| compound | space group | case | method | V/N [Å³/atom] |
|---|---|---|---|---|
| Cd3ZnSTe3 | R3m | - | DFT (LDA) | 30 |
| MgO2 | Pa-3, no. 205 | -3% biaxial strain in the (001) plane | SevenNet-0 (machine-learned potential) | 9 |